First-principles data

[r2SCAN+U] KFe₃(HPO₄)₂(H₂PO₄)F₂ (C2/c, No. 15): K 3p orbital occupancy per atom = 6.0, potassium 3p band centre (filled states only, valence band top at zero) = -13.15 eV, Fe 3d orbital occupancy per atom = 6.2, iron 3d band centre (filled states only, valence band top at zero) = -3.35 eV, H 1s orbital occupancy per atom = 0.4, hydrogen 1s band centre (filled states only, valence band top at zero) = -9.51 eV
[r2SCAN] La₂Pt₆Ge (C2/m, No. 12): La 5d orbital occupancy per atom = 2.1, barycentre of the filled part of the La 5d band referenced to the Fermi energy = -3.47 eV, La 4f orbital occupancy per atom = 0.2, barycentre of the filled part of the La 4f band referenced to the Fermi energy = -2.66 eV, Pt 5d orbital occupancy per atom = 9.0, barycentre of the filled part of the Pt 5d band referenced to the Fermi energy = -3.39 eV
[r2SCAN+rVV10] Rb₂U₂S₅ (Cmce, No. 64): Rb 4p orbital occupancy per atom = 6.0, rubidium 4p band centre (filled states only, valence band top at zero) = -11.09 eV, U 6d orbital occupancy per atom = 2.3, U 5f orbital occupancy per atom = 2.8, uranium 5f band centre (filled states only, valence band top at zero) = -0.78 eV, S 3p orbital occupancy per atom = 4.6
[r2SCAN+rVV10] BaSn₄Te₅ (Immm, No. 71): Ba 5p orbital occupancy per atom = 6.0, barium 5p band centre (filled states only, valence band top at zero) = -13.63 eV, Sn 5s orbital occupancy per atom = 1.9, tin 5s band centre (filled states only, valence band top at zero) = -6.25 eV, Sn 5p orbital occupancy per atom = 1.9, Te 5s orbital occupancy per atom = 1.8
[r2SCAN] Y8CoAu2 (C2/m): Y 4d orbital occupancy per atom = 2.1, barycentre of the filled part of the Y 4d band referenced to the Fermi energy = -1.30 eV, Co 3d orbital occupancy per atom = 7.8, barycentre of the filled part of the Co 3d band referenced to the Fermi energy = -1.91 eV, Au 5d orbital occupancy per atom = 9.5, barycentre of the filled part of the Au 5d band referenced to the Fermi energy = -5.01 eV
[r2SCAN] Li₂Au₂GaGe (P6̄m2, No. 187): Au 5d orbital occupancy per atom = 9.6, barycentre of the filled part of the Au 5d band referenced to the Fermi energy = -5.22 eV, Ga 4s orbital occupancy per atom = 1.5, barycentre of the filled part of the Ga 4s band referenced to the Fermi energy = -6.43 eV, Ga 4p orbital occupancy per atom = 2.4, barycentre of the filled part of the Ga 4p band referenced to the Fermi energy = -3.37 eV
[r2SCAN] Ag₃In₂Ga (Cmcm, No. 63): Ag 4d orbital occupancy per atom = 9.8, barycentre of the filled part of the Ag 4d band referenced to the Fermi energy = -5.24 eV, In 5s orbital occupancy per atom = 1.3, barycentre of the filled part of the In 5s band referenced to the Fermi energy = -5.34 eV, In 5p orbital occupancy per atom = 2.1, barycentre of the filled part of the In 5p band referenced to the Fermi energy = -3.30 eV
[r2SCAN+rVV10] La₅Bi₄Te (Immm, No. 71): La 5d orbital occupancy per atom = 2.0, La 4f orbital occupancy per atom = 0.2, barycentre of the filled part of the La 4f band referenced to the Fermi energy = -1.77 eV, Bi 6s orbital occupancy per atom = 1.6, barycentre of the filled part of the Bi 6s band referenced to the Fermi energy = -10.70 eV, Bi 6p orbital occupancy per atom = 3.7
[r2SCAN+U] TlMo₃O₈ (C2/m, No. 12): Tl 6s orbital occupancy per atom = 1.9, thallium 6s band centre (filled states only, valence band top at zero) = -3.46 eV, Tl 6p orbital occupancy per atom = 0.4, thallium 6p band centre (filled states only, valence band top at zero) = -4.02 eV, Mo 4d orbital occupancy per atom = 3.6, molybdenum 4d band centre (filled states only, valence band top at zero) = -4.52 eV
[r2SCAN] Ti₂VIr₂CuAl₂ (P4̄m2, No. 115): Cu 3d orbital occupancy per atom = 9.7, barycentre of the filled part of the Cu 3d band referenced to the Fermi energy = -3.42 eV, Al 3p orbital occupancy per atom = 2.6, barycentre of the filled part of the Al 3p band referenced to the Fermi energy = -3.56 eV
[r2SCAN+rVV10] La₄SnSbO (Cmcm, No. 63): La 5d orbital occupancy per atom = 1.9, barycentre of the filled part of the La 5d band referenced to the Fermi energy = -2.05 eV, La 4f orbital occupancy per atom = 0.2, barycentre of the filled part of the La 4f band referenced to the Fermi energy = -2.09 eV, Sn 5s orbital occupancy per atom = 1.3, barycentre of the filled part of the Sn 5s band referenced to the Fermi energy = -6.95 eV
[r2SCAN] Pd8Cu2Si (C2/m): Pd 4d orbital occupancy per atom = 9.4, barycentre of the filled part of the Pd 4d band referenced to the Fermi energy = -2.62 eV, Cu 3d orbital occupancy per atom = 9.8, barycentre of the filled part of the Cu 3d band referenced to the Fermi energy = -2.06 eV, Si 3p orbital occupancy per atom = 2.5, barycentre of the filled part of the Si 3p band referenced to the Fermi energy = -4.65 eV